Simulation summary

| formula | symmetry | method | result |
|---|---|---|---|
| SrIrPdGaSn | P4/nmm | r²SCAN | number of electrons in occupied 4p states per Ga atom 2.1; centre of gravity of the occupied Ga 4p states with respect to the Fermi energy -3.41 eV; number of electrons in occupied 5s states per Sn atom 1.5; centre of gravity of the occupied Sn 5s states with respect to the Fermi energy -7.80 eV; number of electrons in occupied 5p states per Sn atom 2.9; centre of gravity of the occupied Sn 5p states with respect to the Fermi energy -2.91 eV |
| Sr2Au4AlGe3 | P-4m2 | r²SCAN | number of electrons in occupied 4p states per Ge atom 3.3; centre of gravity of the occupied Ge 4p states with respect to the Fermi energy -3.22 eV |
| La₆Fe₁₃Sn | I4/mcm | r²SCAN | number of electrons in occupied 5s states per Sn atom 1.4; centre of gravity of the occupied Sn 5s states with respect to the Fermi energy -7.15 eV; number of electrons in occupied 5p states per Sn atom 3.0; centre of gravity of the occupied Sn 5p states with respect to the Fermi energy -1.76 eV |
| TiMnCoRh | F4̄3m | r²SCAN | number of electrons in occupied 4d states per Rh atom 8.4; centre of gravity of the occupied Rh 4d states with respect to the Fermi energy -3.39 eV |
| Rb₂GdGaSi₄O₁₂ | C2/c | r²SCAN | number of electrons in occupied 2p states per O atom 5.1; mean energy of the filled oxygen 2p states measured from the valence band edge -2.56 eV |
| Rb₂PbGe₂S₆ | C2/c | r2SCAN+rVV10 | number of electrons in occupied 4p states per Rb atom 6.0; mean energy of the filled rubidium 4p states measured from the valence band edge -10.11 eV; number of electrons in occupied 6s states per Pb atom 2.0; mean energy of the filled lead 6s states measured from the valence band edge -6.36 eV; number of electrons in occupied 6p states per Pb atom 1.4; number of electrons in occupied 4s states per Ge atom 1.2 |
| LiCe₂NiS₅ | Cmc2₁ | r²SCAN | number of electrons in occupied 5d states per Ce atom 1.9; number of electrons in occupied 4f states per Ce atom 1.1; centre of gravity of the occupied Ce 4f states with respect to the Fermi energy -0.71 eV; number of electrons in occupied 3d states per Ni atom 8.4; centre of gravity of the occupied Ni 3d states with respect to the Fermi energy -2.77 eV; number of electrons in occupied 3p states per S atom 4.7 |
| MgCoSb | R3̄m | r²SCAN | number of electrons in occupied 3d states per Co atom 8.1; centre of gravity of the occupied Co 3d states with respect to the Fermi energy -1.88 eV; number of electrons in occupied 5s states per Sb atom 1.7; centre of gravity of the occupied Sb 5s states with respect to the Fermi energy -10.30 eV; number of electrons in occupied 5p states per Sb atom 4.3; centre of gravity of the occupied Sb 5p states with respect to the Fermi energy -3.72 eV |
| langbeinite-type Rb₂Mn₂(SO₄)₃ | - | r2SCAN+U | number of electrons in occupied 2p states per O atom 5.0; mean energy of the filled oxygen 2p states measured from the valence band edge -3.70 eV |
| ScMg16Al12 | I-43m | r²SCAN | number of electrons in occupied 3d states per Sc atom 2.0; centre of gravity of the occupied Sc 3d states with respect to the Fermi energy -1.83 eV; number of electrons in occupied 3p states per Al atom 3.0; centre of gravity of the occupied Al 3p states with respect to the Fermi energy -3.28 eV |
| C₂₂H₂₀F₁₂HgN₄P₂ | P1̄ | r2SCAN+rVV10 | number of electrons in occupied 2p states per C atom 2.8; mean energy of the filled carbon 2p states measured from the valence band edge -4.62 eV; number of electrons in occupied 3p states per P atom 0.8; mean energy of the filled phosphorus 3p states measured from the valence band edge -7.91 eV; number of electrons in occupied 2p states per F atom 5.6; mean energy of the filled fluorine 2p states measured from the valence band edge -4.77 eV |
| BaGdO₃ | Imma | r²SCAN | number of electrons in occupied 2p states per O atom 4.9; centre of gravity of the occupied O 2p states with respect to the Fermi energy -1.55 eV |
| NaNbAs₂O₇ | P1 | r²SCAN | number of electrons in occupied 4d states per Nb atom 2.6; mean energy of the filled niobium 4d states measured from the valence band edge -3.52 eV; number of electrons in occupied 4s states per As atom 0.9; mean energy of the filled arsenic 4s states measured from the valence band edge -7.24 eV; number of electrons in occupied 4p states per As atom 1.4; mean energy of the filled arsenic 4p states measured from the valence band edge -4.30 eV |
| Er₂Zn₁₇ | R3̄m | r²SCAN | number of electrons in occupied 5d states per Er atom 3.1; centre of gravity of the occupied Er 5d states with respect to the Fermi energy -2.23 eV; number of electrons in occupied 3d states per Zn atom 10; centre of gravity of the occupied Zn 3d states with respect to the Fermi energy -7.82 eV |
| C₈H₈Br₂N₂OSTe | P1̄ | r2SCAN+rVV10 | number of electrons in occupied 2p states per N atom 3.8; mean energy of the filled nitrogen 2p states measured from the valence band edge -3.43 eV; number of electrons in occupied 5s states per Te atom 1.7; mean energy of the filled tellurium 5s states measured from the valence band edge -9.48 eV; number of electrons in occupied 5p states per Te atom 3.0; mean energy of the filled tellurium 5p states measured from the valence band edge -2.69 eV |
| GdPd₂Ga | Pnma | r²SCAN | number of electrons in occupied 5d states per Gd atom 2.0; centre of gravity of the occupied Gd 5d states with respect to the Fermi energy -2.59 eV; number of electrons in occupied 4f states per Gd atom 7.1; centre of gravity of the occupied Gd 4f states with respect to the Fermi energy -5.45 eV; number of electrons in occupied 4d states per Pd atom 9.3; centre of gravity of the occupied Pd 4d states with respect to the Fermi energy -3.27 eV |
| La₅Tl₃ | I4/mcm | r²SCAN | number of electrons in occupied 6p states per Tl atom 2.2; centre of gravity of the occupied Tl 6p states with respect to the Fermi energy -1.16 eV |
| Ba₆Rh₂PdAg | R3 | r²SCAN | number of electrons in occupied 5p states per Ba atom 6.0; centre of gravity of the occupied Ba 5p states with respect to the Fermi energy -13.94 eV; number of electrons in occupied 4d states per Rh atom 9.1; centre of gravity of the occupied Rh 4d states with respect to the Fermi energy -1.60 eV; number of electrons in occupied 4d states per Pd atom 9.7; centre of gravity of the occupied Pd 4d states with respect to the Fermi energy -2.73 eV |
| LuB2C | Pbam | r²SCAN | number of electrons in occupied 5d states per Lu atom 2.0; centre of gravity of the occupied Lu 5d states with respect to the Fermi energy -4.58 eV; number of electrons in occupied 4f states per Lu atom 14; centre of gravity of the occupied Lu 4f states with respect to the Fermi energy -4.72 eV; number of electrons in occupied 2p states per B atom 2.4; centre of gravity of the occupied B 2p states with respect to the Fermi energy -5.39 eV |
| Cs₃K₂PuF₉ | P3̄m1 | r2SCAN+U | number of electrons in occupied 5f states per Pu atom 4.7; mean energy of the filled plutonium 5f states measured from the valence band edge -1.19 eV; number of electrons in occupied 2p states per F atom 5.7; mean energy of the filled fluorine 2p states measured from the valence band edge -2.15 eV |
| FeP₂O₇ | Cc | r2SCAN+U | number of electrons in occupied 3d states per Fe atom 5.6; mean energy of the filled iron 3d states measured from the valence band edge -5.57 eV; number of electrons in occupied 3p states per P atom 1.1; mean energy of the filled phosphorus 3p states measured from the valence band edge -5.23 eV; number of electrons in occupied 2p states per O atom 5.0; mean energy of the filled oxygen 2p states measured from the valence band edge -2.86 eV |
| LaCuAu₄In₂ | R3̄m | r²SCAN | number of electrons in occupied 5d states per La atom 2.1; centre of gravity of the occupied La 5d states with respect to the Fermi energy -2.50 eV; number of electrons in occupied 4f states per La atom 0.2; centre of gravity of the occupied La 4f states with respect to the Fermi energy -2.09 eV; number of electrons in occupied 3d states per Cu atom 9.8; centre of gravity of the occupied Cu 3d states with respect to the Fermi energy -2.40 eV |
| C₁₄H₉Cl₂N₃O₃S | P1̄ | r2SCAN+rVV10 | number of electrons in occupied 2p states per C atom 2.6; mean energy of the filled carbon 2p states measured from the valence band edge -5.35 eV; number of electrons in occupied 1s states per H atom 0.6; mean energy of the filled hydrogen 1s states measured from the valence band edge -6.57 eV; number of electrons in occupied 2p states per O atom 4.4; mean energy of the filled oxygen 2p states measured from the valence band edge -4.11 eV |
| C₁₀H₁₄Cl₂N₈O₃ | P1̄ | r2SCAN+rVV10 | number of electrons in occupied 2p states per C atom 2.3; mean energy of the filled carbon 2p states measured from the valence band edge -5.62 eV; number of electrons in occupied 1s states per H atom 0.6; mean energy of the filled hydrogen 1s states measured from the valence band edge -5.98 eV; number of electrons in occupied 2p states per O atom 4.7; mean energy of the filled oxygen 2p states measured from the valence band edge -2.89 eV |